Relaxed structures from a DFT study of the reaction MoO2Cl2* → MoOCl2* + O* on Si-terminated Mo3Si(110) precovered with 7.4 Cl per nm²

They can include metastable forms and reference structures, such as a clean host or a free molecule. Learned potentials proposed many of the starting structures, and made any amorphous part.

A slab (Cl10Mo48Si24), relaxed in rev-vdW-DF2 with the first 32 atoms held:
82
Lattice="11.9807 0 0 -3.9936 11.2955 0 0 0 22.5" pbc="T T F"
Si 5.99 0 6
Si 9.984 1.412 6
Si 1.997 2.824 6
Si 5.99 4.236 6
Si -1.997 5.648 6
Si 1.997 7.06 6
Si 5.99 8.472 6
Si -1.997 9.884 6
Mo 0.499 0.706 6.865
Mo 3.494 0.706 6.865
Mo -0.499 3.53 6.865
Mo 8.486 3.53 6.865
Mo 4.493 6.354 6.865
Mo 7.488 6.354 6.865
Mo 0.499 9.178 6.865
Mo 3.494 9.178 6.865
Mo 7.987 0.706 7.729
Mo 5.99 2.118 7.729
Mo 3.994 3.53 7.729
Mo 1.997 4.942 7.729
Mo 0 6.354 7.729
Mo -1.997 7.766 7.729
Mo 7.987 9.178 7.729
Mo 5.99 10.589 7.729
Mo 1.498 2.118 8.594
Mo 10.483 2.118 8.594
Mo 6.489 4.942 8.594
Mo 9.485 4.942 8.594
Mo 2.496 7.766 8.594
Mo 5.491 7.766 8.594
Mo -1.498 10.589 8.594
Mo 1.498 10.589 8.594
Si 11.968 0.01 9.433
Si 3.995 1.409 9.434
Si 8 2.809 9.405
Si -0.01 4.243 9.434
Si 7.981 7.077 9.439
Si 0.007 8.451 9.401
Si 4.016 9.894 9.43
Si 3.987 5.652 9.46
Mo 6.566 0.781 10.33
Mo 5.434 3.463 10.299
Mo 2.519 3.584 10.342
Mo 1.439 6.261 10.345
Mo -1.44 6.429 10.342
Mo -2.535 9.112 10.325
Mo 9.419 0.634 10.39
Mo 6.549 9.263 10.37
Mo 1.984 0.695 11.13
Mo 9.989 3.513 11.131
Mo 7.98 4.937 11.058
Mo 2.004 9.183 11.084
Mo -0.022 10.581 11.069
Mo 0.018 2.114 11.152
Mo 5.995 6.342 11.175
Mo 3.999 7.78 11.164
Mo 4.38 2.063 12.032
Mo 7.631 2.317 12.03
Mo 8.452 7.64 12.03
Mo -0.357 7.976 12.013
Mo 3.523 4.967 12.091
Mo 7.623 10.717 12.14
Mo 0.381 4.726 12.168
Mo 4.276 10.403 12.189
Si 1.931 11.267 12.633
Si 5.938 4.203 12.707
Si 9.957 5.583 12.654
Si 2.034 6.998 12.695
Si 6.018 8.482 12.679
Si 10.021 1.458 12.807
Si -1.925 9.892 12.806
Si 2.036 2.796 12.891
Cl 5.015 0.881 14.347
Cl 0.843 7.908 14.321
Cl 7.169 3.379 14.375
Cl 9.077 6.518 14.407
Cl 7.057 9.503 14.38
Cl 0.003 4.796 14.513
Cl 4.028 10.379 14.552
Cl 10.258 1.69 14.869
Cl 1.945 2.275 14.919
Cl -1.732 10.111 14.892
